Computed values

| formula | symmetry | case | theory | remark | electron effective mass m* [m0] |
|---|---|---|---|---|---|
| trigonal CsBMo₂O₈ | P3̄m1 | - | r²SCAN | doubtful | 3.20 |
| Ba2SnO4 | Pnma | - | GGA-PBEsol | - | 0.39 |
| triclinic ZrGe₂S₂O₄ | P1 | - | GGA-PBEsol | doubtful | 1.60 |
| orthorhombic Sn₂SiGeO₈ | Pmmm | - | LAK | - | 0.27 |
| orthorhombic HgZn₃Se₂Te₂ | Pmm2 | +1% uniaxial strain along [100] | WC | - | 0.04 |
| glaserite-type K₃NaSe₂O₈ | P3̄m1 | +3% uniaxial strain along [1-100] | LDA | - | 0.53 |
| trigonal YAlN₂ | P3m1 | - | GGA-PBE | - | 0.24 |
| orthorhombic Ga₅P₂As₂Sb | Imm2 | - | GGA-PBEsol | - | 0.05 |
| monoclinic Al₂PAs | Cm | at 1.5 GPa | GGA-PBEsol | doubtful | 0.31 |
| trigonal W₄S₇Te | P3m1 | - | GFN1-xTB (tight binding) | - | 0.93 |
| tetragonal CdZnTe₂ | P4̄m2 | +0.8% uniaxial strain along [001] | MS2 | - | 0.09 |
| tetragonal GaBAs₂ | P4̄m2 | - | optB88-vdW | doubtful | 0.25 |
| hexagonal Ge₃Si₃N₈ | P6̄ | - | GLLB-SC | - | 0.35 |
| orthorhombic Sc₂InAl₂N₅ | Immm | +3% uniaxial strain along [100] | GGA-PBEsol | - | 0.66 |
| cubic CsRbSnI₆ | F4̄3m | - | r2SCAN+D3(BJ) | doubtful: the gap is so narrow that the bands may be inverted | 0.21 |
| hexagonal WMoSe₄ | P6̄m2 | +1.2% biaxial strain in the (0001) plane | GFN1-xTB (tight binding) | - | 0.98 |
| triclinic Cd₄SnGeSi₂N₈ | P1 | on the lattice of Zn4SnGeSi2N8 | PBE+D3 | - | 0.26 |
| Zn2GaAl3O8 | Cm | -3% uniaxial strain along [001] | vdW-DF-C09 | - | 0.29 |
| olivine LiMnAsO₄ | - | - | GGA-PBE | not the ground state | 0.42 |
| cubic TlPbI₃ | Pm3̄m | - | GGA-PBEsol | - | 0.17 |
| Pb2ZrSnO6 | P4/mmm | at 8 GPa | r²SCAN | - | 0.29 |
| tetragonal MgGeO₃ | P4mm | - | revPBE+D3(BJ) | - | 0.25 |
| monoclinic Sn₂SSe₃ | C2 | - | LAK | - | 0.26 |
| trigonal Li₂SbOF₅ | P3₁ | - | GGA-PBE | - | 0.86 |
| rhombohedral LiNaTa₂O₆ | R3 | - | WC | doubtful | 0.84 |
| magnesite (MgCO₃) | - | - | r2SCAN+rVV10 | - | 1.18 |
| tetragonal CaCdF₄ | P4/mmm | - | GGA-PBE | - | 0.51 |
| hexagonal ScTlS₂ | P6₃/mmc | +3.6% shear strain between [0001] and [1-100] | LDA | - | 0.83 |
| tetragonal Cs₂Na₂OBr₂ | I4/mmm | - | LDA | - | 0.35 |
| LaCuSTe | P21/c | - | r²SCAN | - | 0.39 |
| InAl3N4 | C2/m | - | GGA-PBEsol | - | 0.26 |
| rhombohedral BiSbSe₂Te | R3m | - | GGA-PBE | - | 0.12 |